We ran rev-vdW-DF2//r2SCAN+rVV10 on the reaction RuCp2 → Ru(C5H5)* + C5H5* (RuCp2 = bis(cyclopentadienyl)ruthenium) on Co native oxide surface model: wurtzite CoO(0001), 5.7 OH/nm², all bridging (simulation cell cross-section 1.40 nm²) (remark: r2SCAN+rVV10 missed its lab check on barriers; a lower path may exist; the saddle covers only part of the step; this method nearly closes the oxide's gap) and found that its activation barrier (from the adsorbed state) is 2.18 eV and its transition-state energy (relative to the separated reactants) is 1.62 eV.
We ran transition-state theory on ωB97M-V//r2SCAN+rVV10 on the reaction N-H* + Ru(tmm)(CO)3 → N-Ru(CO)3(tmm·H)* (Ru(tmm)(CO)3 = tricarbonyl(trimethylenemethane)ruthenium) on a-Si2N2O surface with 1.7 NH2 nm⁻², 3.4 OH nm⁻² and 3.4 NH nm⁻² (1.18 nm² slab cell, gas phase at 10 Pa) (remark: r2SCAN+rVV10 missed its lab check on sticking probabilities; a lower path may exist; its edge-sharing tetrahedra may be unusually reactive; one patch of a glass that a learned potential made; the product can fall back, so it assumes a further step that takes 1 s; the slab has a lower form; with estimated vibrations) and found that its log10 of the net rate per site in s⁻¹, ignoring competing reactions (150 °C) is -16.5, its log10 of the net rate per site in s⁻¹, ignoring competing reactions (250 °C) is -16.0, its log10 of the net rate per site in s⁻¹, ignoring competing reactions (350 °C) is -15.7 and its log10 of the net rate per site in s⁻¹, ignoring competing reactions (450 °C) is -15.4.
We ran DFT (PBEsol) on the (31-44) twin boundary of TaN in its WC-type structure (remark: not checked against measurements; a lower structure may exist) and found that its grain boundary energy is 3.316 J/m².
When Pt_{Y} in cubic Y2O3 (Wyckoff position 24d, coordinated by 6 O at an average distance of 2.28 Å) is calculated with hybrid DFT (HSE06), the distance from the Pt atom to its nearest neighbour, O (charge +3) is 1.88 Å, the displacement of the Pt atom from the lattice site (charge +3) is 0.01 Å, the distance from the Pt atom to its nearest neighbour, O (charge +2) is 1.98 Å, the displacement of the Pt atom from the lattice site (charge +2) is 0.04 Å, the distance from the Pt atom to its nearest neighbour, O (charge +1) is 2.08 Å and the displacement of the Pt atom from the lattice site (charge +1) is 0.09 Å.
We ran CCSD(T)-corrected RPA+rSE//r2SCAN+rVV10 on the β-Si3N4(0001) surface bearing 6.0 NH2 and 6.0 NH per nm², with adsorbed H2S (molecular adsorption, coverage 0.67 nm⁻²) (remark: not checked against measurements) and found that its adsorption energy (negative if bound) is -0.25 eV.
We ran RPBE ΔSCF on r2SCAN+rVV10 geometries on a B atom (in B2H5; bonded to 4 H and B) of reacted B2H6 (split into B2H5 (on Co and Si) and H (on Co)) on bare CoSi2(111), ending in a Si-Co-Si trilayer (coverage 0.91 per nm²) (remark: not checked against measurements; other products may be lower) and found that its core-level B 1s binding-energy shift (relative to B bonded to 4 H and B in gaseous B2H6, after adding the adsorbate-free surface's work function) is -2.30 eV.
When tricarbonyl(trimethylenemethane)ruthenium adsorbed on pristine TiN(100) (simulation cell cross-section 1.16 nm²) is calculated with rev-vdW-DF2//r2SCAN+rVV10 (remark: not checked against measurements), the molecular adsorption energy (negative if bound) is -1.04 eV.
We ran hybrid DFT (HSE06) on wurtzite GaN doped with 50% Sc on the cation sites (zero pressure, one Ga24Sc24N48 SQS, single-domain state) (remark: not checked against measurements) and found that its piezoelectric constant e33 is 2.50 C/m², its piezoelectric constant e31 is -0.57 C/m², its piezoelectric constant e15 is -0.17 C/m² and its piezoelectric constant e31,f of a clamped film is -2.58 C/m².
When the aqueous conversion of [WO2(HPO4)(H2PO4)(OH)(H2O)]²⁻ (distorted octahedral, singlet, ligand bound by 2 phosphoryl O, protonated at phosphoryl O ×3) to [WO2(HPO4)2]²⁻ (octahedral, singlet, ligand bound by 4 phosphoryl O, protonated at phosphoryl O ×2) (balanced by liquid water; ligand, in any protonation state: phosphate) is calculated with PBE0-D3(BJ)/SMD//B3LYP-D4 with no outer waters (remark: not checked against measurements), the standard Gibbs energy change at 25 °C is 7.3 kJ/mol.
When HfCp(NMe2)3 adsorbed on fluorinated monoclinic ZrO2(-111), with 18.0 F per nm² (molecular adsorption, coverage 0.75 nm⁻²) is calculated with r2SCAN+rVV10 (remark: the surface is metastable, as it has a lower form; a bond of the surface opens), the deformation energy of the surface is 1.92 eV, the deformation energy of the adsorbate is 1.00 eV, the interaction energy of the deformed adsorbate and surface is -4.65 eV and the nonlocal dispersion term of the adsorption energy is -0.68 eV.
We ran PBEsol ΔSCF on r2SCAN+rVV10 geometries on a surface Si atom (bonded to 4 O; 1.0 Å below the surface's top heavy atom; one of 4 alike) of α-cristobalite SiO2(101) with 4.9 Si-H per nm² (remark: its lab check passed, but had no case like this) and found that its core-level Si 2p3/2 binding energy (from the vacuum level, calibrated to one measured line) is 108.16 eV and its core-level Si 2p3/2 binding-energy shift (relative to the substrate's own line) is 0.03 eV.
We ran hybrid DFT (HSE06) on Ar_{i} in c-In2O3 (lowest-energy structure on the migration pathway) (remark: not checked against measurements) and found that its lowest principal value of the elastic dipole (positive if it expands the crystal) (charge 0) is 11.4 eV, its middle principal value of the elastic dipole (positive if it expands the crystal) (charge 0) is 29.1 eV and its highest principal value of the elastic dipole (positive if it expands the crystal) (charge 0) is 29.1 eV.
We ran DFT (r2SCAN) on an O atom (bonded to 2 In and 1 Ga at 1.83 to 2.20 Å) in amorphous In-Ga-Zn-O (In:Ga:Zn = 3:2:1) (quenched structure 2, no defects) (remark: such values missed their lab check; a learned potential made the glass) and found that its quadrupole coupling C_Q of ¹⁷O is 4.97 MHz and its field-gradient asymmetry η is 0.58.
We ran r2SCAN+rVV10 on initially bare monoclinic HfO2(-111), after adsorbing 5.3 HBr per nm² (1.31 nm² cell) (remark: a rebuilt layer, which a real surface needn't reach; from a provisional projection) and found that its mean ICOHP of the intact back bonds to Hf before the modification (surface O bonded to 1 H of the added atoms) is -5.44 eV and its mean ICOHP of the intact back bonds to Hf after the modification (surface O bonded to 1 H of the added atoms) is -3.71 eV.
When gaseous ReOCl3 (name: trichlorooxorhenium) is calculated with r2SCAN-D4//ωB97X-D3(BJ) (remark: not checked against measurements), the vertical ionization energy is 8.75 eV, the adiabatic ionization energy is 8.60 eV, the vertical electron affinity is 2.09 eV, the adiabatic electron affinity is 2.36 eV and the anion vertical detachment energy is 2.65 eV.
We ran DFT (PBEsol) on polar o-Hf0.5Zr0.5O2 with 6.25% of the cations replaced by La and 1.56% of the O sites left vacant as compensation (biaxially strained (0%) (111) film, single Hf15Zr15La2O63 SQS, coherent polarization reversal by exchange of the polar and nonpolar spacer layers) (remark: not checked against measurements) and found that its energy of the reversed state relative to the start, with the dopants left in place is 26.8 meV per formula unit and its spontaneous polarization (half the charge switched along c) is 46.7 μC/cm².
When gaseous GaCl3(NH3) (name: amminetrichlorogallium) is calculated with ωB97X-D3(BJ), the Hirshfeld charge on the Ga atom is 0.41 e, the Hirshfeld charge on each Cl atom is -0.25 e and the Hirshfeld charge on the ammine ligand is 0.34 e.
When the asymmetric 75° grain boundary (1 -4 2)/(-1 0 6) in L10 TiAl is calculated with DFT (r2SCAN) (remark: without spin, though a magnetic state lies lower), the excess volume per area is 0.33 Å, the shortest Al-Al distance is 2.52 Å, the shortest Al-Ti distance is 2.57 Å and the shortest Ti-Ti distance is 2.58 Å.
When V_{Si} in ZrSiO4 (space group I41/amd, tetragonal) (charge -1, spin 1/2, about C1 symmetry, nucleus: Zr with 8 O at 1.95 to 2.37 Å, 4.3 Å from the atom with the most spin) is calculated with hybrid DFT (HSE06) (remark: the state is in doubt; the isotropic part lacks core polarization), the axial ⁹¹Zr hyperfine coupling b (A∥ = a + 2b) is -0.55 MHz.
When aqueous [Si(C3H2O4)2(OH)(H2O)]⁻ (octahedral, singlet, ligand bound by 4 carboxyl O; ligand, in any protonation state: malonate) is calculated with B3LYP-D4/C-PCM with no outer waters, the highest harmonic wavenumber is 3832 cm-1.
When Ti_{Si} in Si-I (ground-state configuration in each charge state) is calculated with DD-r2SCAN, the isotropic principal value of the elastic dipole (positive if it expands the crystal) (charge 0) is 5.8 eV.
When ferromagnetic Co(0001) with one Co atom at a depth of 1.9 Å replaced by Pt is calculated with RPBE on rescaled rev-vdW-DF2 geometries (remark: the same calculation in rev-vdW-DF2 missed its lab check on pure metals), the substitution energy (Pt taken from solid Pt, Co returned to ferromagnetic solid Co) is -0.04 eV and the segregation energy (from the like site 4.0 Å deep, negative if this site is favored) is 0.15 eV.
When an O atom (in C2H5O; bonded to C, and to 3 Mo of the surface) of reacted Si(OEt)4 (split into C6H15O3Si (on Mo and O) and C2H5O (on Mo)) on half-monolayer (2×1) phase of O in triply coordinated sites on Mo(110) (θ = 0.89 nm⁻²) is calculated with r2SCAN on r2SCAN+rVV10 geometries (remark: other products may be lower), the Bader charge of O (ground state) is -1.15 e, the Bader charge of O (with the core hole, counting its charge) is -0.74 e and the adsorbate's gain of Bader electrons with the core hole (which overstates the charge transfer) is 0.50.
When B-substituted hexagonal MoSi2(10-11) (one Mo site, 1.7 Å below the Si-terminated surface) (optimized geometry has B off its nominal site) is calculated with r2SCAN+rVV10 on rescaled rev-vdW-DF2 geometries (remark: the same calculation in rev-vdW-DF2 missed its lab check on pure metals; reference state: metastable, as the impurity lies lower away from the site), the segregation energy (from the like site 4.6 Å deep, negative if this site is favored) is -2.24 eV.